DFT results

Calculations on Rh3Zr2Si (R-3m) with r2SCAN+SOC yield a density of states within about 0.4 eV of the Fermi level of 0.630 states/eV per atom.
Calculations on ScInW2O8 (P-3m1) with HSE06+BSE yield a binding energy of the lowest direct exciton of 1.094 eV, an energy of the lowest bright exciton of 4.005 eV, a reflectance at 589 nm of 11.32 % and a refractive index at 589 nm of 2.014.
With EAM (force field), we obtain for the (110) surface of Pt4MoW (P4/mmm) (7.8 Å thick film) a surface energy of 2.26 J/m2.
Calculations on the (10-10) surface of Al5Ag (P-3m1) (12.4 Å thick film) with PBEsol yield a work function of 4.32 eV.
With r2SCAN, we obtain for the (010) surface of TiZr2HfN2 (Amm2) (11.4 Å thick film) a work function of 3.30 eV.
With mBEEF, we obtain for the (110) surface of Al3Ag (P4/nmm) (4.1 Å thick film) a density of states within about 0.2 eV of the Fermi level of 0.455 states/eV per atom.
With HSE06+D3(BJ), we obtain for a sheet of GeBiTe3 (P-31m) (2 layers) a calculated smallest direct gap of 1.427 eV and a hole mass (harmonic mean over directions) of 0.549 m_e.
With PBEsol, we obtain for the (010) surface of Al2TaTiC4 (C2/m) (6.2 Å thick film) a density of states within about 0.2 eV of the Fermi level of 0.194 states/eV per atom.
With r2SCAN, we obtain for the neutral W vacancy in Mo7W (P4/mmm) (periodic cell with 32 atoms) a mean outward shift of the defect site's first shell of neighbours of -0.014 Å and a largest shift of a host atom of 0.029 Å.
Calculations on neutral H at an interstitial site in Hf2Ge (P-62m) (periodic cell with 27 atoms) with HSE06 yield a density of states within about 0.4 eV of the Fermi level of 0.294 states/eV per atom.
With LDA, we obtain for Y12SiGeTe6Se4 (C2/m) a density of states within about 0.4 eV of the Fermi level of 0.414 states/eV per atom.
Calculations on Te substituting for P (site 3 of 4) in Hf4Ni3P8 (P-4m2) (6.25% Te) with r2SCAN-L yield a density of states within about 0.4 eV of the Fermi level of 0.452 states/eV per atom.
With r2SCAN, we obtain for the (11-20) surface of IrCo3Ni (R3m) (5.1 Å film) a work function of 4.49 eV.
With HSE06, we obtain for the (100) surface of Au5Cu4Ga2 (C2/m) (4.3 Å film) (remark: doubtful) a density of states within about 0.2 eV of the Fermi level of 0.211 states/eV per atom.
Calculations on Nb4Sr3Ba2O15 (P3m1) with PBEsol (remark: doubtful: the cell and its end members may not have kept one structure) yield an energy of mixing from Ba5Nb4O15 and Sr5Nb4O15 in the P-3m1 structure of 2.904 meV/atom.
With r2SCAN, we obtain for the (001) surface of Zr2HfCN2 (I4/mmm) (13.8 Å thick film) a mean distance to the nearest neighbour of 2.255 Å, a distance between the film's outermost nuclei of 11.55 Å and a shortest distance between two atoms of 2.172 Å.